Calculated properties

r²SCAN+rVV10 run on LaNaPo₂ (R3̄m, No. 166) finished: energy of formation = -1.38 eV per atom
r2SCAN meta-GGA run on Ir₆RuLa₁₂ (R3̄, No. 148) finished: energy of formation = -0.66 eV per atom
r2SCAN meta-GGA run on Ni2In-type CaH2 (P63/mmc) finished: energy of formation = -0.61 eV per atom [measured: CaH2 (Pnma): formation enthalpy -0.643 eV/atom (298 K)]
r²SCAN+U run on NpTl₂Br₂Cl₄ (C2/m, No. 12) finished: energy of formation = -1.62 eV per atom
r²SCAN+rVV10 run on CuSe6F2 (P-1) finished: energy of formation = -0.51 eV per atom
r2SCAN meta-GGA run on ZrIn₂F₆ (P3̄m1, No. 164) finished: energy of formation = -3.05 eV per atom
r²SCAN+rVV10 run on NdLa₂Tl₃Se₆ (C2/m, No. 12) finished: energy of formation = -1.62 eV per atom
r²SCAN+U+rVV10 run on CsCu2PtCl8 (R-3) finished: energy of formation = -0.92 eV per atom
r²SCAN+U+rVV10 run on FeNa₆Br₆Cl₂ (Fm3̄m, No. 225) finished: energy of formation = -1.67 eV per atom
r²SCAN+rVV10 run on PuAgCs₂Br₆ (Fm3̄m, No. 225) finished: energy of formation = -1.72 eV per atom
r²SCAN+rVV10 run on AuRb₂SbS₄ (Pbcm, No. 57) finished: energy of formation = -0.78 eV per atom
r2SCAN meta-GGA run on AuFe₂O (Ima2, No. 46) finished: energy of formation = -0.48 eV per atom
r2SCAN meta-GGA run on Pt₂Pd₈Rh (C2/m, No. 12) finished: energy of formation = 0.01 eV per atom
r²SCAN+U+rVV10 run on LiTl2CrBr6 (P21/c) finished: energy of formation = -1.11 eV per atom
r2SCAN meta-GGA run on SrAcScO4 (I4mm) finished: energy of formation = -3.55 eV per atom
r2SCAN meta-GGA run on CuPtHf (I4mm, No. 107) finished: energy of formation = -0.79 eV per atom
r2SCAN meta-GGA run on SrLa3O4Se3 (Amm2) finished: energy of formation = -2.89 eV per atom
r2SCAN meta-GGA run on Rh₂Y₇S₂ (Imm2, No. 44) finished: energy of formation = -1.13 eV per atom
r2SCAN meta-GGA run on BiIn₃Hf₁₂ (P4/mmm, No. 123) finished: energy of formation = -0.15 eV per atom
r2SCAN meta-GGA run on Sn₂Pd₃Ge (P2₁/m, No. 11) finished: energy of formation = -0.41 eV per atom
r²SCAN+rVV10 run on SnDyRbCl₆ (P312, No. 149) finished: energy of formation = -2.11 eV per atom
r2SCAN meta-GGA run on Y4Ir2Au (R-3m) finished: energy of formation = -0.84 eV per atom
r2SCAN meta-GGA run on Ir₃ScSi₇ (R3̄c, No. 167) finished: energy of formation = -0.71 eV per atom
r2SCAN meta-GGA run on Rh5Sn2Ge (Pbam) finished: energy of formation = -0.44 eV per atom
r²SCAN+U run on MnCdNa₂Cl₆ (R3, No. 146) finished: energy of formation = -1.72 eV per atom
r2SCAN meta-GGA run on PuNiSrS₃ (Cmcm, No. 63) finished: energy of formation = -1.79 eV per atom
r2SCAN meta-GGA run on Au₄Pd₅W (P4/mmm, No. 123) finished: energy of formation = -0.08 eV per atom
r²SCAN+rVV10 run on UO2At (Cmcm) finished: energy of formation = -2.73 eV per atom
r2SCAN meta-GGA run on IrTi₄Hf (C2/m, No. 12) finished: energy of formation = -0.41 eV per atom
r²SCAN+rVV10 run on Bi₃Zn₂Sr₂ (Cmcm, No. 63) finished: energy of formation = -0.55 eV per atom
r²SCAN+U run on Ni₂Ag₂O₅ (Fmmm, No. 69) finished: energy of formation = -0.45 eV per atom
r²SCAN+rVV10 run on PtOs₂La₆Br₃ (C2/m, No. 12) finished: energy of formation = -1.16 eV per atom